Computed values

HSE06 predicts that the (10-10) facet of MgCu3Ga2 (P6_3/mmc) (film thickness 10.8 Å) has a calculated band gap E_g of 0.00 eV.

r²SCAN predicts that the (010) facet of Fe2P2O7 (C2/m) (film thickness 8.0 Å) has a largest local spin magnetic moment μ_spin of 3.458 Bohr magnetons.

PBEsol predicts that a neutral Ag vacancy in AgNiPtO4 (Imma) (28-atom cell, chemical potentials of the pure elements) has a formation enthalpy of 0.43 eV.

HSE06 predicts that In substituting for Sn (site 2 of 4) in SnGe2 (Pmm2) (1 in 8) has an average DOS within approximately ±0.4 eV of the Fermi level of 0.073 states/eV per atom.